Simulation summary

| Formula | Symmetry | Method | Debye temperature (elastic) [K] |
|---|---|---|---|
| AlPSSe₃ | P1 | DFT (r2SCAN) | 236.6 |
| Mg₂Sn₂Se₃Te | Cm | DFT (PBEsol) | 253.5 |
| Ca₂ZnAl₆ | C2/m | DFT (PBEsol) | 430.2 |
| RbSr2TaO5 | Immm | DFT (PBEsol) | 393.3 |
| CrVO4-type indium vanadate | - | DFT (PBEsol) | 414.9 |
| Zr₂InAl | P4/mmm | hybrid DFT (HSE06) | 360.7 |
| InGaB₂P₄ | Amm2 | HISS | 573.8 |
| SrCaPtAu | F-43m | DFT (PBEsol) | 184.5 |